First-principles data

compound, symmetry, system, theory, remark, result
NbRbCs₂OF₅, I4mm, "(100) slab, 13.3 Å film", AM05, doubtful: it includes the strain energy of another functional's geometry, surface energy γ 0.27 J/m²
Cu₂Pt₂La₃Ge₄, Immm, "neutral point defect V_La (14-fold site), 33-atom cell", DFT-r2SCAN, -, density of states within about 0.4 eV of the Fermi energy 0.580 states/eV per atom
Pt3SeS5, Cm, -, N12-SX, doubtful, harmonic average of the effective mass of holes over crystal directions 1.199 m0
W2Ir9Pd, P4/mmm, -, DFT-PBEsol, -, density of states within about 0.4 eV of the Fermi energy 0.673 states/eV per atom
BiTeSeCl4, P-1, -, rev-vdW-DF2, -, ΔHf -0.77 eV/atom
Co₅Fe, P4/mmm, -, EAM (force field), -, cell volume per atom 11.2 Å³ per atom
Pt₂MoSiGe₂, Pmc2₁, "(110) slab, 9.9 Å film", DFT-r2SCAN, -, density of states within about 0.2 eV of the Fermi energy 0.401 states/eV per atom
CdMgSSe, P4/mmm, "(110) slab, 10.9 Å film", DFT-r2SCAN, -, conduction band minimum below the vacuum level 4.59 eV